First-principles data

Pt2MnAl in I4/mmm, (114) surface; r²SCAN; surface energy 1.76 J/m2
Bi$_2$Sn$_5$S$_8$(0001) in P$\bar{3}$m1; r2SCAN+rVV10; surface energy 0.14 J/m2
MnBe2Si in R3m, (0001) surface; PBEsol; surface energy 1.96 J/m2
double perovskite La$_2$ZnTiO$_6$(11$\bar{3}$); r2SCAN+rVV10 (remark: perhaps lowered by a distortion); surface energy 1.34 J/m2
Ti3P-type Ta$_3$Ge(210); r2SCAN+rVV10; surface energy 2.83 J/m2
MgBeTe2 in I-42d, (114) surface; r²SCAN; surface energy 0.53 J/m2
Zr$_5$Hg$_3$(411) in I4/mcm; r²SCAN; surface energy 1.55 J/m2
Ba$_2$AuBi(331) in Fm$\bar{3}$m; r²SCAN; surface energy 0.46 J/m2
ordered Ba$_{0.0625}$Sr$_{0.25}$Ca$_{0.6875}$O(100) in I4/mmm; r²SCAN; surface energy 0.62 J/m2
NiCuBi2 in P-3m1, (01-11) surface, no spin; r²SCAN; surface energy 0.71 J/m2
Ti$_2$ZnN(001) in Cmcm; r2SCAN+rVV10; surface energy 2.05 J/m2
SrCu$_2$Ga(10$\bar{1}$7) in R$\bar{3}$m; r²SCAN; surface energy 0.98 J/m2
Ti$_3$Se$_4$(21$\bar{3}$0) in P6$_3$/m; PBEsol; surface energy 0.86 J/m2
ZnMoTeO$_6$(001) in P2$_1$2$_1$2; r2SCAN+rVV10; surface energy 0.27 J/m2
Hf5OsSb2 in I4/mcm, (210) surface; r²SCAN; surface energy 1.50 J/m2
Na$_2$PtS$_2$(011) in Cmc2$_1$; r2SCAN+rVV10 (remark: may be polar); surface energy 0.66 J/m2